DFT results

Task: estimate the HSE06-D3(BJ)//r²SCAN+rVV10 result for the reaction [C6H5S]* + MoCl5 → Cl* + [C6H5S]MoCl4 at a full inhibitor layer of benzenethiol (bound by PhSH + OH* → C6H5S* + H2O; 2.7 per nm²) on amorphous Al₂O₃ with 7.2 OH/nm² (simulation cell cross-section 1.11 nm²) (remark: not checked against measurements; a higher saddle may lie on the way; a lower path may exist; one patch of a glass that a learned potential made; the slab has a lower form; the top may be a constrained point on the way into the layer).
Answer: transition-state energy relative to the separated reactants -0.77 eV

Q: What does optB88-vdW//r²SCAN+rVV10 give for the reaction O-H* + MoO2Cl2 → O-MoO2Cl* + HCl at a full inhibitor layer of trimethoxy(propyl)silane (bound by Si(nPr)(OMe)3 + H* → SiC5H13O2* + CH4O; 1.6 per nm²), less one molecule per cell, on amorphous Ta₂O₅ with 4.7 OH/nm² (simulation cell cross-section 1.27 nm²) (remark: not checked against measurements; an unconfirmed saddle; one patch of a glass that a learned potential made; the slab has a lower form)?
A: The transition-state energy relative to the separated reactants is -0.55 eV, the activation barrier from the adsorbed state is 0.63 eV and the change in transition-state energy due to the inhibitor (inhibited − uninhibited, most favorable site on each) is 0.70 eV.

Task: estimate the optB88-vdW//r²SCAN+rVV10 result for the reaction MoF6 → MoF5* + F* at a full inhibitor layer of acetic acid (bound by AcOH + OH* → C2H3O2* + H2O; 3.4 per nm²), less one molecule per cell, on amorphous SiO2 with 4.1 OH per nm² (1.45 nm² cell) (remark: not checked against measurements; an unconfirmed saddle; one patch of a glass that a learned potential made; the slab has a lower form).
Answer: transition-state energy relative to the separated reactants 0.87 eV and activation barrier from the adsorbed state 1.17 eV

Q: What does rev-vdW-DF2//r²SCAN+rVV10 give for the reaction [C6H5N]H* + CoCp2 → [C6H5N]Co(C5H5)* + CpH (CoCp2 = bis(cyclopentadienyl)cobalt) at a full inhibitor layer of aniline (bound by aniline → C6H6N* + ½ H2; 2.0 per nm²), less one molecule per cell, on bare Co(0001) (1.47 nm² cell) (remark: not checked against measurements; a structure isn't fully relaxed; from a constrained structure, not a true saddle)?
A: The transition-state energy relative to the separated reactants is 1.90 eV and the activation barrier from the adsorbed state is 2.93 eV.

Task: estimate the r²SCAN+rVV10 result for the reaction O-H* + HfCl4 → O-HfCl3* + HCl at a full inhibitor layer of (dimethylamino)trimethylsilane (bound by SiMe3(NMe2) + H* → SiC3H9* + C2H7N; 3.0 per nm²), less one molecule per cell, on hydroxylated ZrO₂(1̄11) in the monoclinic phase, with 4.5 bridging OH/nm² (simulation cell cross-section 1.33 nm²) (remark: not checked against measurements).
Answer: transition-state energy relative to the separated reactants -1.56 eV, activation barrier from the adsorbed state 0.71 eV, change in transition-state energy due to the inhibitor (inhibited − uninhibited, most favorable site on each) 0.81 eV, reaction energy with the products still adsorbed, referenced to the separated reactants -1.92 eV and ΔE_rxn (separated reactants → separated products) -1.63 eV

Q: What does optB88-vdW//r²SCAN+rVV10 give for the reaction C6H13S* + H2O → HexSH + OH* at a full inhibitor layer of hexanethiol (bound by HexSH → C6H13S* + ½ H2; 6.1 per nm²) on bare W(110) (1.48 nm² cell) (remark: r2SCAN+rVV10 missed its lab check on layers' densities and losses; a higher saddle may lie on the way; an unconfirmed saddle; the reference surface relaxed to a lower form; the saddle may be that of another motion)?
A: The transition-state energy relative to the separated reactants is 0.70 eV.

Q: What does r²SCAN+rVV10 give for the reaction Hf(NMe2)4 → C8H23HfN4* + H* (by C-H scission; Hf(NMe2)4 = tetrakis(dimethylamido)hafnium) at a full inhibitor layer of acetylacetone (enol) (bound by Hacac → C5H7O2* + H*; 2.6 per nm²) on pristine C54-TiSi₂(001) (simulation cell cross-section 1.57 nm²) (remark: not checked against measurements; the slab has a lower form)?
A: The transition-state energy relative to the separated reactants is 1.14 eV, the activation barrier from the adsorbed state is 1.75 eV and the change in transition-state energy due to the inhibitor (inhibited − uninhibited, most favorable site on each) is 3.59 eV.

Task: estimate the r²SCAN+rVV10 result for the reaction [C6H6N]* + HfCp2Cl2 → Cl* + [C6H6N]Hf(C5H5)2Cl* (HfCp2Cl2 = dichlorobis(cyclopentadienyl)hafnium) at a full inhibitor layer of aniline (bound by aniline → C6H6N* + ½ H2; 1.9 per nm²) on bare Ru(0001) (1.57 nm² cell) (remark: not checked against measurements).
Answer: transition-state energy relative to the separated reactants -0.75 eV, activation barrier from the adsorbed state 0.30 eV and reaction energy with the products still adsorbed, referenced to the separated reactants -1.37 eV